Computed values

At the r2SCAN meta-GGA level, Zr₄TiCo in P4/mcc shows a permittivity at 633 nm (ε1) of -3.3 and a permittivity at 633 nm (ε2) of 23.